According to r²SCAN, tantalum hemicarbide (Pbcn, orthorhombic) has a modulus of elasticity in shear of 146 GPa and a tensile modulus of 373 GPa.
According to r²SCAN, molybdenum trifluoride (R-3c, rhombohedral) has a modulus of elasticity in shear of 19 GPa and a tensile modulus of 44 GPa.
According to r²SCAN, RbCr3S5 (C2/m, monoclinic) has a modulus of elasticity in shear of 38 GPa and a tensile modulus of 94 GPa.
At the r²SCAN level, TiV2C2 (Immm, orthorhombic) shows a modulus of elasticity in shear of 149 GPa and a tensile modulus of 363 GPa.